{"compound": "MoSi2(110) surface step C2H2(a) → CHC(a) + H(a) (tetragonal phase, Mo/Si-terminated)", "method": "harmonic transition-state theory on r2SCAN+rVV10//rev-vdW-DF2", "remark": "the same calculation in rev-vdW-DF2 missed its lab check on barriers", "200 °C forward rate constant, log10(k/s⁻¹)": -5.2, "300 °C forward rate constant, log10(k/s⁻¹)": -1.8, "400 °C forward rate constant, log10(k/s⁻¹)": 0.5, "log10 of the reverse rate coefficient in s⁻¹ per surface site at 300 °C, for unit coverages of the reacting species": 5.5, "log10 of the probability of reaction per surface impingement from the gas at 300 °C": 0.0}
{"compound": "the reaction Al(C2H5)2(dmap)* → Al(C2H5)(dmap)* + C2H5* on Al/Cu-terminated θ-CuAl2(101)", "system": "dmap: 1-dimethylamino-2-propoxide", "method": "harmonic transition-state theory on RPBE//rev-vdW-DF2", "200 °C forward rate constant, log10(k/s⁻¹)": 5.4, "300 °C forward rate constant, log10(k/s⁻¹)": 6.7, "400 °C forward rate constant, log10(k/s⁻¹)": 7.5, "log10 of the reverse rate coefficient in s⁻¹ per surface site at 300 °C, for unit coverages of the reacting species": 1.1, "log10 of the probability of reaction per surface impingement from the gas at 300 °C": -12.7}